First-principles data

Compound; Space group; Case; Method; Density of states within about 0.2 eV of the Fermi level [states/eV per atom]
monoclinic NbTa₂Te₆; No. 12; (010) slab, 3.6 Å film; r²SCAN; 0.646
monoclinic Sn₂Ni₃Ag₂; No. 8; (010) slab, 4.0 Å film; DFT-LDA; 0.913
monoclinic TaZr₃Se₈; No. 10; nanosheet, 2 layers; PBE+D3(BJ); 0.309
orthorhombic MgLi₂; No. 63; (100) slab, 12.2 Å film; PBE+D3(BJ); 0.574